Crystal, System, Functional, Remark, Core-level Si 2p binding-energy shift (relative to the same atom without the defect) [eV]
(001)Si/SiO₂ structure (model no. 2), Si atom (bonded to 1 O at 1.69 Å and 3 Si at 2.36 to 2.42 Å; 2.8 Å from the defect's centre; 2.6 Å into the Si from the interface) at a regular Si-Si bond with added Cl (charge -1; 1.1 Å into the Si from the interface) in a stack, HSE06 ΔSCF, atoms' shifts narrowly missed their lab check; one small model of the interface; the passivant doesn't stay bonded at the defect; the frozen core made Si's shifts 12% too large in test molecules, -0.40